DFT results

When PtFeMo3N [P213, cubic] is calculated with DFT (r2SCAN), the plasma energy ħω_p is 1.58 eV, the root-mean-square Fermi velocity is 1.45 ×10⁵ m/s, the ρλ is 31.7 ×10⁻¹⁶ Ω m² and the transport spin polarisation is 13 %.

When In2Mg4Ba [R-3m, rhombohedral] is calculated with DFT (r2SCAN), the plasma energy ħω_p is 3.57 eV, the root-mean-square Fermi velocity is 5.83 ×10⁵ m/s, the ρλ is 23.5 ×10⁻¹⁶ Ω m², the lowest plasma frequency ω_p is 2.79 eV, the maximum plasma frequency is 3.91 eV and the resistivity scaling figure of merit ρλ for the best axis is 20.1 ×10⁻¹⁶ Ω m².